First-principles data

We ran r²SCAN+rVV10 on the reaction MoCl5 → MoCl4* + Cl* at a full inhibitor layer of butylsilane (bound by SiH3(nBu) + H* → SiC4H11* + H2; 2.7 per nm²) on a-Al2O3 with a surface OH coverage of 7.2 per nm² (1.11 nm² periodic slab model) (remark: an unconfirmed saddle; one patch of a glass that a learned potential made; the slab has a lower form) and found that its reacting Mo-O distance at the transition state is 2.08 Å, its reacting Cl-Al distance at the transition state is 2.50 Å, its reacting Mo-Cl distance at the transition state is 2.50 Å and its reacting O-Al distance at the transition state is 2.60 Å.